| Compound | Space group | Functional | Result |
|---|---|---|---|
| monoclinic Y2NbRu2 | C2/c | DFT-r2SCAN | logarithmic mean energy of the phonons that couple in r2SCAN 13.2 meV; London penetration depth without defects in r2SCAN 97 nm; coherence length without defects 88 nm; spread of the superconducting gap over the Fermi surface in r2SCAN 34 %; product of λ and the phonons' mean square energy in r2SCAN 139 meV² |
| tetragonal ordered VGa0.5Al2.5 | P4/mmm | DFT-r2SCAN | bulk modulus 132 GPa |